We ran DFT-HSE06 on CsSbSe<sub>2</sub> in #14 and found that its calculated band gap is 1.94 eV.
As measured, CuAlS2 (I-42d) has a band gap of 3.5 eV (chalcopyrite, direct). We ran DD-r2SCANH with spin-orbit coupling on chalcopyrite CuAlS2 in I-42d and found that its calculated band gap is 3.48 eV.